Formula; Symmetry; Case; Functional; Remark; Result; experiment
palladium nickel germanide PdNiGe; P4/nmm, tetragonal; -; r²SCAN; -; "a-axis length 3.611 Å; c 6.210 Å"; a = 3.595, c = 6.272 Å (PbFCl type, X-ray diffraction)
vanadium cobalt nickel silicide VCo₂NiSi₅; P3m1, trigonal; -; r²SCAN; -; "a-axis length 3.766 Å; c 9.404 Å; mass density 5.290 g cm⁻³; mean nearest-neighbour (NN) spacing 2.300 Å; min. internuclear distance 2.287 Å"; -
NbAsO5; P4/n; -; HSE06; -; "a-axis length 6.609 Å; c 4.125 Å; mass density 4.568 g cm⁻³; mean nearest-neighbour (NN) spacing 1.691 Å; min. internuclear distance 1.670 Å"; -
strontium lead hafnium oxide SrPbHf₂O₆; Imm2, orthorhombic; -; HSE06; -; "a-axis length 5.786 Å; unit-cell parameter b 8.121 Å; c 5.814 Å"; -
TaW4Mo3; Pmmm; -; r²SCAN; -; "a-axis length 3.170 Å; unit-cell parameter b 4.494 Å; c 8.996 Å"; -
Ta2VO6; P42/mnm; W substituting for Ta, 1 in 8; r²SCAN; not the ground state; "a-axis length 4.766 Å; c 9.072 Å; ⟨dNN⟩ (dopant site, 6-fold coordination) 1.989 Å; relative change in volume per atom -0.652 %"; -
CaRhIrSn2; P4/nmm; -; r²SCAN; -; "a-axis length 4.460 Å; c 10.82 Å"; -
NNa₁₂Np₄O₁₅; Cmm2, orthorhombic; -; PBEsol; -; "a-axis length 9.673 Å; unit-cell parameter b 13.19 Å; c 6.587 Å"; -
copper aluminum sulfide Cu₃AlS₄; I4̄2m, tetragonal; -; r²SCAN; -; "a-axis length 5.212 Å; c 10.54 Å"; -
LaNRhSi; P4/nmm, tetragonal; -; r²SCAN; -; "a-axis length 3.993 Å; c 8.248 Å"; -
Hg10SSeTe8; P1; Sb substituting for Te (site 7 of 8), 1 in 16; r²SCAN; -; "a-axis length 4.562 Å; unit-cell parameter b 7.909 Å; c 18.92 Å; ⟨dNN⟩ (dopant site, 4-fold coordination) 2.731 Å; relative change in volume per atom -0.327 %"; -
scandium thallium boride Sc₃TlB; R3̄m, rhombohedral; boron-site carbon (CB), 1 in 7; r²SCAN; -; "a-axis length 6.583 Å; c 8.053 Å; ⟨dNN⟩ (dopant site, 6-fold coordination) 2.283 Å; relative change in volume per atom -1.337 %"; -